Computed values

Formula & Space group & Case & Theory & Remark & Overall reaction energy per atom removed [eV] \\
\hline
MgF2(110) & - & reaction Mg* + 2 F* + 2 SiBr4(g) → Mg vacancy + MgBr2(g) + 2 SiFBr3(g) at a top Mg atom (originally bonded to 5 F), simulation cell with a 1.58 nm² cross-section parallel to the surface & r2SCAN+rVV10 & this method missed its lab check on which materials etch & 4.51 \\
ZnO bulk & P63mc & etch reaction ZnO(s) + 2 HCl(g) + 2 CO(g) → ZnCl2(CO)2(g) + H2O(g) & ωB97M-V//r2SCAN+rVV10 & only r2SCAN+rVV10 has a lab check's verdict & -0.24 \\
five-coordinate site of α-AlF3(01-12) & - & reaction Al* + 3 F* + 2 HBr(g) → Al vacancy + AlFBr2(g) + 2 HF(g) at a top Al atom (originally bonded to 5 F), simulation cell with a 1.92 nm² cross-section parallel to the surface & r2SCAN+rVV10 & this method missed its lab check on which materials etch & 6.13 \\
LaF3 bulk & P-3c1 & etch reaction LaF3(s) + 3 HCl(g) → LaCl3(g) + 3 HF(g) & rev-vdW-DF2//r2SCAN+rVV10 & only r2SCAN+rVV10 has a lab check's verdict & 4.27 \\
bulk In2O3 & Ia-3 & etch reaction 1/2 In2O3(s) + 3 HCl(g) + NMe3(g) → InCl3(NMe3)(g) + 1.5 H2O(g) & r2SCAN+rVV10 & the last uptake includes an O atom's return to its site & -1.71 \\
fluorinated β-Ga2O3(010), with 11.6 F per nm² & - & reaction Ga* + 3 F* + 2 PEt3(g) → Ga vacancy + GaF3(PEt3)2(g) at a top Ga atom (originally bonded to 3 F and 2 O), 1.37 nm² cell & HSE06-D3(BJ)//r2SCAN+rVV10 & not checked against measurements; the surface is metastable, as it has a lower form & 1.69 \\
La2O3(0001) (hexagonal, bare surface) & - & reaction La* + 3 HCl(g) + 2 PMe3(g) → La vacancy holding 3 H + LaCl3(PMe3)2(g) at a top La atom (originally bonded to 6 O), simulation cell with a 1.20 nm² cross-section parallel to the surface & rev-vdW-DF2//r2SCAN+rVV10 & not checked against measurements; the last uptake includes an O atom's return to its site & -2.93 \\
GaF3 bulk & R-3c & etch reaction GaF3(s) + 3 HNMe2(g) → Ga(NMe2)3(g) + 3 HF(g) & r2SCAN+rVV10 & - & 4.43 \\
fluorinated alpha-Al2O3(0001), 15.3 F/nm² & - & reaction Al* + 3 F* + HNMe2(g) → Al vacancy + AlF2(NMe2)(g) + HF(g) at a top Al atom (originally bonded to 3 O and 3 F), simulation cell with a 1.37 nm² cross-section parallel to the surface & ωB97M-V//r2SCAN+rVV10 & r2SCAN+rVV10 missed its lab check on which materials etch & 5.53 \\
fluorinated rutile SnO2 (110) facet with 9.3 × 10¹⁴ F atoms/cm² & - & reaction Sn* + 4 F* + SiCl4(g) → Sn vacancy + SnF3Cl(g) + SiFCl3(g) at a top Sn atom (originally bonded to 5 O and 1 F), simulation cell with a 1.29 nm² cross-section parallel to the surface & rev-vdW-DF2//r2SCAN+rVV10 & r2SCAN+rVV10 missed its lab check on which materials etch; sensitive to the slab's thickness & 3.80 \\
CoCl2 bulk & R-3m & etch reaction CoCl2(s) + 2 CO(g) → CoCl2(CO)2(g) & RPBE//r2SCAN+rVV10 & only r2SCAN+rVV10 has a lab check's verdict; another spin state is close in energy & -0.90 \\
amorphous HfO2 (6.7 F nm⁻²) & - & reaction Hf* + 4 F* + 2 CO(g) → Hf vacancy + HfF4(CO)2(g) at a top Hf atom (originally bonded to 5 F and 1 O), simulation cell with a 1.19 nm² cross-section parallel to the surface & r2SCAN+rVV10 & not checked against measurements; one patch of a glass that a learned potential made; the surface is metastable, as it has a lower form & 3.66 \\
YF3 bulk & Pnma & etch reaction YF3(s) + Hacac(g) → YF2(acac)(g) + HF(g) & RPBE//r2SCAN+rVV10 & only r2SCAN+rVV10 has a lab check's verdict & 2.01 \\
β-phase ZrF4(100) & - & reaction Zr* + 4 F* + 3 Zn(C2H5)2(g) → Zr vacancy + ZrF(C2H5)3(g) + 3 ZnF(C2H5)(g) at a top Zr atom (originally bonded to 6 F), simulation cell with a 1.54 nm² cross-section parallel to the surface & HSE06-D3(BJ)//r2SCAN+rVV10 & r2SCAN+rVV10 missed its lab check on which materials etch & 6.73 \\
Ru(0001) with an adatom & - & reaction Ru* + 2 CO(g) → Ru(CO)2(g) at the added Ru atom (originally bonded to 3 Ru), simulation cell with a 1.57 nm² cross-section parallel to the surface & RPBE//r2SCAN+rVV10 & not checked against measurements; its electronic state is in doubt & 0.19 \\
β-phase ZrF4(-111) & - & reaction Zr* + 4 F* + Hhfac(g) → Zr vacancy + ZrF3(hfac)(g) + HF(g) at a top Zr atom (originally bonded to 6 F), simulation cell with a 1.80 nm² cross-section parallel to the surface & RPBE//r2SCAN+rVV10 & r2SCAN+rVV10 missed its lab check on which materials etch & 0.76 \\